DFT results

Task: estimate the r2SCAN+rVV10 result for Bi2AuK2Cs3 (R-3m).
Answer: in-plane (ab) hole effective mass 1.9 m_e and hole effective mass along c 0.75 m_e

Q: What does r2SCAN+rVV10 give for ZnK2Rb2P2 (R-3m)?
A: The in-plane (ab) hole effective mass is 2.5 m_e and the hole effective mass along c is 3.0 m_e.